{"formula": "MnFeP2", "sg": "Pmc21", "xc": "DFT-r2SCAN", "shear modulus [GPa]": 128, "tensile modulus [GPa]": 298}
{"formula": "Ti4Ir3", "sg": "I4/mmm", "xc": "DFT-r2SCAN", "shear modulus [GPa]": 85, "tensile modulus [GPa]": 225}
{"formula": "Heusler ScPd2Al", "sg": "Fm-3m", "case": "NM calculation", "xc": "DFT-r2SCAN", "shear modulus [GPa]": 43.6, "tensile modulus [GPa]": 119}
{"formula": "FeSiB", "sg": "Cmcm", "xc": "DFT-r2SCAN", "shear modulus [GPa]": 89, "tensile modulus [GPa]": 226}
{"formula": "MgCoZn", "sg": "P4_122", "xc": "DFT-r2SCAN", "shear modulus [GPa]": 54, "tensile modulus [GPa]": 137}
{"formula": "Ti5Co", "sg": "Cmcm", "xc": "DFT-r2SCAN", "shear modulus [GPa]": 48, "tensile modulus [GPa]": 128}
{"formula": "CuAgAu2", "sg": "P4/mmm", "xc": "DFT-r2SCAN", "shear modulus [GPa]": 28, "tensile modulus [GPa]": 80}
{"formula": "V2InC", "sg": "P6_3/mmc", "xc": "DFT-r2SCAN", "shear modulus [GPa]": 112, "tensile modulus [GPa]": 274}
{"formula": "titanium monophosphide (TiP)", "sg": "I4_1md", "case": "NM calculation", "xc": "DFT-r2SCAN", "shear modulus [GPa]": 63.9, "tensile modulus [GPa]": 167}
{"formula": "NiV9O15", "sg": "P-1", "xc": "r2SCAN+U", "shear modulus [GPa]": 89, "tensile modulus [GPa]": 236}
{"formula": "CaPtSi", "sg": "Pnma", "xc": "DFT-r2SCAN", "shear modulus [GPa]": 42, "tensile modulus [GPa]": 112}
{"formula": "KTm2Ag3Se5", "sg": "Cmcm", "xc": "r2SCAN+rVV10", "shear modulus [GPa]": 19.6, "tensile modulus [GPa]": 51.7}
{"formula": "Nb3Ni3C", "sg": "Fd-3m", "xc": "DFT-r2SCAN", "shear modulus [GPa]": 110, "tensile modulus [GPa]": 282}
{"formula": "V5B6", "sg": "Cmmm", "xc": "DFT-r2SCAN", "shear modulus [GPa]": 248.9, "tensile modulus [GPa]": 581}
{"formula": "TiV15O24", "sg": "P1", "xc": "r2SCAN+U", "shear modulus [GPa]": 92, "tensile modulus [GPa]": 243}
{"formula": "indium gallium zinc oxide (ZnInGaO4)", "sg": "R3m", "xc": "DFT-r2SCAN", "shear modulus [GPa]": 64, "tensile modulus [GPa]": 171}
{"formula": "HfTaB2", "sg": "Amm2", "xc": "DFT-r2SCAN", "shear modulus [GPa]": 197, "tensile modulus [GPa]": 467}
{"formula": "BaMnF5", "sg": "P212121", "xc": "r2SCAN+U", "shear modulus [GPa]": 22, "tensile modulus [GPa]": 57}
{"formula": "K2MnS2", "sg": "Ibam", "xc": "DFT-r2SCAN", "shear modulus [GPa]": 12, "tensile modulus [GPa]": 32}
{"formula": "CuGaTeS", "sg": "Cc", "xc": "r2SCAN+rVV10", "shear modulus [GPa]": 33, "tensile modulus [GPa]": 86}
{"formula": "LiPbCl3", "sg": "Pnma", "xc": "DFT-r2SCAN", "shear modulus [GPa]": 15, "tensile modulus [GPa]": 39}
{"formula": "Sr2Ti6O13", "sg": "C2/m", "xc": "DFT-r2SCAN", "shear modulus [GPa]": 64, "tensile modulus [GPa]": 167}
{"formula": "CsNi2F6", "sg": "Fd-3m", "xc": "r2SCAN+U", "shear modulus [GPa]": 34, "tensile modulus [GPa]": 87}
{"formula": "alpha-zirconium", "xc": "DFT-r2SCAN", "shear modulus [GPa]": 41.1, "tensile modulus [GPa]": 108, "experimental value": "shear modulus 35 GPa (hcp), Young's modulus 96 GPa (hcp)"}